molybdenum (100) (clean starting surface, added chlorine coverage 5.1 nm⁻²), recoil ejection of MoCl from the surface, whole MoCl group kicked away from the surface along its normal, ligands shared with neighbours included, 9 Mo-Mo and 1 Cl-Mo surface bonds, Mo 2.12 Å below the topmost atom, 0.79 nm² slab cell at 0 K, single trajectory, 8.187 eV recoil / r2SCAN molecular dynamics / normal component of the MoCl kinetic energy after 15.91 fs 6.84 eV / normal component of the MoCl kinetic energy after 33.62 fs 4.98 eV / normal component of the MoCl kinetic energy after 53.78 fs 3.64 eV / normal component of the MoCl kinetic energy after 76.45 fs 2.65 eV / normal component of the MoCl kinetic energy after 105.03 fs 1.85 eV / normal component of the MoCl kinetic energy after 135.85 fs 1.28 eV